At the r²SCAN level, the (010) facet of Pt-Ag compound PtAg [Pmmn, No. 59] (slab thickness = 11.8 Å) (remark: doubtful: the cells may differ in a second way, such as a distortion that only some of them made, so their differences needn't come from the stated change) shows an electronic density of states near the Fermi level (within about 0.2 eV) of 0.508 states/eV per atom.

At the PET-OMAD-S (machine-learned potential) level, the neutral Cu vacancy in Ba-Ag-Cu compound Ba2AgCu [R3m, No. 160] (28 atoms per supercell, pure elements as reference) shows a ΔEf of 0.16 eV.

At the BEEF-vdW level, a neutral Si vacancy (site 2 of 2) in Sn3Ge9Si2 [P1] (28-atom cell, from the pure elements) (remark: doubtful: it includes the strain energy of another functional's geometry) shows a ΔEf of 0.88 eV.

At the WC level, a neutral Ga-on-In antisite (site 1 of 2) in In2Ga3AlN6 [R3] (24-atom cell, from the pure elements) (remark: doubtful: it includes the strain energy of another functional's geometry) shows a ΔEf of -1.54 eV.

At the PBEsol level, Zr3NO(0001) [R-3, No. 148] (slab thickness = 20.8 Å) shows a specific surface energy of 1.82 J/m2.

According to HISS, La2TiIr3Si4 [P-4m2] has an electronic density of states near the Fermi level (within about 0.4 eV) of 0.486 states/eV per atom.

According to r²SCAN, the (100) surface of Fr2SnI4 [I4/mmm] (12.3 Å film) has an ionisation energy of 4.77 eV.

According to BEEF-vdW, CoNiZn2 [Fm-3m] (remark: doubtful: it includes the strain energy of another functional's geometry) has a ΔEf of -0.08 eV/atom.

At the HSE06 level, the (100) surface of Cd5Se2Te3 [Imm2] (9.0 Å film) shows an electron affinity χ of 3.79 eV.

At the LDA level, the Mg-La-Sc compound MgLa5Sc2 [I4mm, No. 107] shows an electronic density of states near the Fermi level (within about 0.4 eV) of 1.339 states/eV per atom.

At the BEEF-vdW level, the neutral K vacancy in KTe3O6F [R-3, No. 148] (44 atoms per supercell, pure elements as reference) (remark: doubtful: it includes the strain energy of another functional's geometry) shows a ΔEf of 4.88 eV.

According to HSE06, the Nb-Co-Ru-Pt compound Nb5Co5RuPt [Imm2, No. 44] has a net spin moment of 0.70 μB/atom.